DFT results

Formula	Space group	Case	Method	Remark	Result
monoclinic Bi2Mo3Te3	P21/m	-	r2SCAN+rVV10	-	ΔH_f -0.1 eV/atom
LiTiO(PO4)	Pnma	-	r2SCAN	-	ΔH_f -2.8 eV/atom
tetragonal BBe2LiO4	I-42m	temperature: 300	r2SCAN	-	highest principal lattice thermal conductivity (LTC) at 300 K from an r2SCAN phonon BTE calculation 90.47 W/m·K; isotope-pure κ_ph at T = 300 K, averaged over directions (BTE, r2SCAN) 91.09 W/m·K; relative weight of four-phonon processes in the scattering of heat-conducting phonons at 300 K (r2SCAN Boltzmann transport) 2.5 %; thermal-conductivity-weighted median phonon mean free path at 300 K from r2SCAN BTE calculations 86.8 nm; lattice thermal conductivity κ_a at 300 K from r2SCAN BTE calculations 85.20 W/m·K; lattice contribution to the thermal conductivity along b at 300 K (Boltzmann transport, r2SCAN meta-GGA) 85.20 W/m·K
triclinic CaK5Ni6O12	P1	-	r2SCAN+U	-	volume 15 A^3/atom
monoclinic AlO8Te2V	P21/c	-	r2SCAN+D4	-	ΔH_f -2.0 eV/atom
Ba2Sn	Fm-3m	-	G0W0 with spin-orbit coupling	-	computed energy gap 0.6 eV
orthorhombic B12C2Zn	Imma	-	r2SCAN	-	bulk modulus K 240 GPa
LiGaAs4	P21/c	-	r2SCAN+rVV10	-	mass density 4.34 g/cc; signed distance to the hull of all other phases (positive above) 69 meV per atom; cohesive energy 3.09 eV/atom
monoclinic B4S7Zn	C2	-	r2SCAN	-	net magnetization 0.0 Bohr magnetons per atom
orthorhombic CuO2Pt	Pmna	temperature: 300	r2SCAN+U	without scattering by spins	phonon thermal conductivity κ_ph in the direction where it is highest, from the Boltzmann equation with r2SCAN+U at 300 K 56.60 W/m·K; directionally averaged isotopically pure lattice thermal conductivity κ_lat at 300 K from the Boltzmann transport equation with r²SCAN+U 52.09 W/m·K; κ_L along a at 300 K (BTE, r2SCAN+U) 56.60 W/m·K; lattice contribution to the thermal conductivity along b at 300 K (Peierls–Boltzmann equation, r2SCAN with a Hubbard U correction) 41.83 W/m·K; c-axis lattice thermal conductivity at 300 K from the Boltzmann transport equation with r2SCAN+U 54.48 W/m·K
(0001) trigonal Li2P2U surface	P-3m1	-	r2SCAN+rVV10	-	surface energy per unit area 0.5 J/m^2
InAlSb2	R3m	-	r2SCAN with spin-orbit coupling	-	split-off energy Δ_0 at the VBM in r²SCAN 0.683 eV; r2SCAN spin splitting at the valence band maximum 0.000 meV; VBM k-linear spin-splitting strength (r2SCAN+SOC) 0.01 eV Å; Rashba character of the spin texture around the valence band maximum in r²SCAN 0.00 %; r²SCAN spin-splitting energy ΔE at the CBM 0.000 meV
Ag2IBr	I-42d	-	r2SCAN+rVV10	-	volume 32 A^3/atom
cubic BeO4Rh2	Fd-3m	-	r2SCAN	-	mass density 6.92 g/cc; signed distance to the hull of all other phases (positive above) 147 meV per atom; cohesive energy 5.08 eV/atom
cubic CdCr2Te4	Fd-3m	-	r2SCAN	-	net magnetization 0.9 Bohr magnetons per atom
MgPdSn	F-43m	(110) surface	PBEsol	-	surface energy per unit area 1.0 J/m^2
Fe13Ga3	Amm2	-	r2SCAN	-	net magnetization 2.1 Bohr magnetons per atom
tetragonal La2O6PdTh	P4/mmm	-	r2SCAN	-	ΔH_f -3.2 eV/atom
monoclinic BeCdP4Zn2	P21	-	r2SCAN	-	volume 17 A^3/atom
Cs4LiSn8TeI3Cl16	P1	-	HSEsol	-	computed smallest direct gap 2.88 eV; computed electronic band gap E_g with SOC included 2.69 eV; mass density 3.72 g/cc; signed distance to the hull of all other phases (positive above) 42 meV per atom
tetragonal Ag3CuMg4Sb4	I-42m	-	HSE06	-	κ-weighted median phonon MFP (HSE06, BTE, 300 K) 33.3 nm; four-phonon scattering fraction for heat-carrying phonons at 300 K (BTE, HSE06) 15.2 %
tetragonal CdNdOP	P4/nmm	temperature: 300	r2SCAN	-	c-axis lattice thermal conductivity at 300 K from the Boltzmann transport equation with r2SCAN 2.97 W/m·K
monoclinic B15Ta16	C2	-	r2SCAN	-	elastic shear modulus 203 GPa; Young modulus 495 GPa
RuBeSi	Fdd2	temperature: 300, mass of: Be, mass: 24.3	Boltzmann equation in r2SCAN, with Be's mass set to 24.3	-	share of κ_lat due to interband phonon tunnelling at 300 K (r2SCAN, Boltzmann equation, mass substitution on one element) 1.29 %; r2SCAN BTE 4ph share of heat-carrying phonon scattering at T = 300 K with mass substitution on one element 3.5 %; phonon mean free path at 50% cumulative lattice thermal conductivity at 300 K (BTE, r2SCAN, one element's mass changed) 44.0 nm; a-axis lattice thermal conductivity κ_lat at 300 K with mass substitution on one element (r2SCAN, phonon BTE) 19.11 W/m·K; b-axis lattice thermal conductivity at 300 K (BTE, r2SCAN) with the atomic mass of one element changed 21.57 W/m·K; c-axis lattice thermal conductivity at 300 K from the Boltzmann transport equation in r2SCAN with the atomic mass of one element altered 16.98 W/m·K
orthorhombic HgMg2S3	Fdd2	-	phonons at Γ and the response to a field (r2SCAN)	-	static relative permittivity supplied to AMSET 9.4; effective polar-optical-phonon (POP) energy 29 meV
cubic BiCoZr	F-43m	-	r2SCAN's bands fitted to HSE06's (with spin-orbit coupling)	-	bandgap of the input band structure (HSE06 with SOC) 1.24 eV
(01-18) rhombohedral SSi2Zn surface	R3m	-	r2SCAN+rVV10	may be polar	surface energy per unit area 1.2 J/m^2
monoclinic BaFSe	C2/m	-	r2SCANh	-	computed energy gap 0.0 eV
tetragonal H2IrMg	P4/mmm	-	PBEsol	-	net magnetization 0.0 Bohr magnetons per atom
trigonal B10S2Zr7	P-3m1	-	r2SCAN	-	elastic shear modulus 191 GPa; Young modulus 442 GPa
ZnBe2Se3	R3m	-	r2SCAN+rVV10	-	net magnetization 0.0 Bohr magnetons per atom
tetragonal AsInPt5	P4/mmm	-	phonons alone in r2SCAN, at 300 K	-	electron mean free path λ at 300 K (r2SCAN) 32.0 nm